Calculated properties

Compound  Space group  Case  Method  Result
GaTi3N2 (0001) surface  P63/mmc, hexagonal  terminated by Ga over Ti and, on the other side, terminated by Ti over N  r2SCAN  mean E_surf 2.48 J/m2; mean tensile surface stress τ (in-plane average) 1.3 N/m
HfNb5C4 (001) surface  C2/m, monoclinic  terminated by Nb over Nb and C and, on the other side, terminated by Nb over C and Nb  r2SCAN  mean E_surf 2.91 J/m2; mean tensile surface stress τ (in-plane average) 1.0 N/m
YAl3N4  Cm  (31-3) surface, ending in N over YAl3N2  r2SCAN  mean E_surf 1.22 J/m2; E_CBM − ESS (lowest unoccupied surface state) 0.43 eV; mean tensile surface stress τ (in-plane average) 1.1 N/m
V3Cr3Ga2 (11-20) surface  R32, rhombohedral  terminated by 2 Cr over Cr and, on the other side, terminated by 2 Ga over 2 V  r2SCAN  mean E_surf 2.25 J/m2; mean tensile surface stress τ (in-plane average) 1.2 N/m
Sr3Mg4In4 (001) surface  Immm, orthorhombic  terminated by 2 Mg over In and, on the other side, terminated by Sr over SrIn2  r2SCAN  mean E_surf 0.73 J/m2; mean tensile surface stress τ (in-plane average) 0.4 N/m
BaCaAu2In2  P-3m1  (10-11) surface, ending in Ca over Au and, on the other side, ending in Au over In  r2SCAN  mean E_surf 0.75 J/m2; mean tensile surface stress τ (in-plane average) 0.1 N/m
Sr2CuZnO2Se2 (10-10) surface  P3m1, trigonal  terminated by CuO (out of CuZnO2) over SrSe and, on the other side, terminated by ZnO (out of CuZnO2) over SrSe  r2SCAN  mean E_surf 0.54 J/m2; mean tensile surface stress τ (in-plane average) 0.0 N/m
Zr5Pb3Sb (10-10) surface  P63/mcm, hexagonal  terminated by Zr over Zr and Pb and, on the other side, terminated by ZrPbSb over Zr  r2SCAN  mean E_surf 1.26 J/m2; mean tensile surface stress τ (in-plane average) 1.7 N/m
ZnV3O8 (01-1) surface  P1, triclinic  terminated by half a layer of O over O and VO and, on the other side, terminated by half a layer of O over O and Zn  r2SCAN  mean E_surf 0.68 J/m2; mean tensile surface stress τ (in-plane average) 1.1 N/m
rhombohedral BiFeO3 (10-11) surface  -  terminated by O over Fe and, on the other side, terminated by O over Bi  r²SCAN+U  mean E_surf 1.09 J/m2; mean tensile surface stress τ (in-plane average) 0.0 N/m
Ga2Te3 (110) surface  Cc, monoclinic  terminated by Ga over Te and, on the other side, terminated by Te over GaTe  r²SCAN+rVV10  mean E_surf 0.54 J/m2; mean tensile surface stress τ (in-plane average) -0.1 N/m
Sr2Rh3Ir  R-3m  (01-12) surface, ending in 2 Rh over Sr and, on the other side, ending in Sr over RhIr  r2SCAN  mean E_surf 1.45 J/m2; mean tensile surface stress τ (in-plane average) 1.7 N/m
YbPd2Si2 (101) surface  I4/mmm, tetragonal  terminated by Yb over Pd and, on the other side, terminated by Pd over Si  r2SCAN  mean E_surf 1.46 J/m2; mean tensile surface stress τ (in-plane average) 0.6 N/m
VCr2Ga (011) surface  Ama2, orthorhombic  terminated by half a layer of V over VCrGa and, on the other side, terminated by half a layer of V over Cr2Ga  r2SCAN  mean E_surf 2.01 J/m2; mean tensile surface stress τ (in-plane average) 1.2 N/m
RhSn4 (10-11) surface  P3121, trigonal  terminated by Sn over 2 Sn and, on the other side, terminated by 4 Sn over Sn  r2SCAN  mean E_surf 0.66 J/m2; mean tensile surface stress τ (in-plane average) 1.1 N/m
BaCa3Zn2 (101) surface  P4mm, tetragonal  terminated by Zn over BaCa and, on the other side, terminated by Zn over Ca  r2SCAN  mean E_surf 0.66 J/m2; mean tensile surface stress τ (in-plane average) 0.2 N/m
TiPd6In (101) surface  P4/mmm, tetragonal  terminated by 2 Pd over TiPd and, on the other side, terminated by PdIn over 2 Pd  r2SCAN  mean E_surf 1.83 J/m2; mean tensile surface stress τ (in-plane average) 1.6 N/m
Ni2TaAl (111) surface  Fm-3m, cubic  terminated by Al over Ni and, on the other side, terminated by Ni over Ta  r2SCAN  mean E_surf 2.48 J/m2; mean tensile surface stress τ (in-plane average) 0.8 N/m
ThAuSi  P-6m2  (10-10) surface, ending in Au over Si and, on the other side, ending in Th over Si  r2SCAN  mean E_surf 1.65 J/m2; mean tensile surface stress τ (in-plane average) 0.2 N/m
Y6GaAl2 (101) surface  Immm, orthorhombic  terminated by Y over Ga and, on the other side, terminated by Al over 2 Y  r2SCAN  mean E_surf 1.22 J/m2; mean tensile surface stress τ (in-plane average) 0.9 N/m
Zr8Pd3Zn (001) surface  P4/mmm, tetragonal  terminated by Zn over Zr and, on the other side, terminated by Zr over Zr, Pd, Zr, Zr, Pd, Zr, Zr and Pd  r2SCAN  mean E_surf 1.71 J/m2; mean tensile surface stress τ (in-plane average) 1.8 N/m
VCoNiRh  Pmmm  (010) surface, ending in VCo over NiRh and, on the other side, ending in NiRh over VCo  r2SCAN  mean E_surf 2.70 J/m2; mean tensile surface stress τ (in-plane average) 0.9 N/m
NdOs4P12 (100) surface  Im-3, cubic  terminated by 4 P over 4 Os and, on the other side, terminated by NdP4 over 4 P  r2SCAN  mean E_surf 1.43 J/m2; mean tensile surface stress τ (in-plane average) -0.3 N/m
Ag8In (100) surface  I4/mmm, tetragonal  terminated by Ag2In over 3 Ag and, on the other side, terminated by 3 Ag over 3 Ag  r2SCAN  mean E_surf 1.02 J/m2; mean tensile surface stress τ (in-plane average) 1.0 N/m